DFT results

crystal & space group & system & functional & remark & result \\
\hline
WMoN2 & Pmm2, #25 & under biaxial strain of -0.5% in the (010) plane & LDA & - & average volume per atom 9.8 A^3/atom \\
HfZrVRe3 & P63mc, #186 & under biaxial strain of +3% in the (0001) plane & PET-OMat-S (machine-learned potential) & - & average volume per atom 17.8 A^3/atom \\
AgAsSe2 & R-3m, #166 & - & PBE & doubtful & density of states within about 0.2 eV of the Fermi energy 0.132 states/eV per atom \\
HfZrN2 & C2/m & +1% uniaxial strain along [100] & optB88-vdW & - & density of states within about 0.4 eV of the Fermi energy 0.317 states/eV per atom \\
BaSrTi2O6 & P4/mmm, #123 & - & CHGNet 0.3.0 (machine-learned potential) & - & average volume per atom 12.7 A^3/atom \\
Fe4Co3Pt & Cmmm, #65 & - & PBEsol & doubtful: it includes the strain energy of another functional's geometry & ΔE_f 0.00 eV/atom \\
Mg3ZnO4 & C2/c, #15 & - & rigid-ion Morse (force field) & - & average volume per atom 9.4 A^3/atom \\
In3GaP2As2 & Cm, #8 & - & LDA & doubtful: the gap is so narrow that the bands may be crossed or inverted & calculated direct gap E_g,dir 0.104 eV \\
LuAg2In & Fm-3m & - & PET-OMat-S (machine-learned potential) & - & average volume per atom 20.6 A^3/atom \\
CdZnTe2 & P-4m2, #115 & uniaxial ε_[001] = +1.6%, ε_⊥ = 0 & PBE & without LO-TO splitting & highest-frequency Γ mode without LO–TO splitting 160 1/cm \\
Ca6MgTl & R-3m, #166 & - & PBEsol & - & ΔE_f -0.11 eV/atom \\
Ba4BiAsSb2O12 & I4/mmm, #139 & uniaxial strain ε = +2% along [001] & PBEsol & - & mean transverse strain ε_trans -0.413 % \\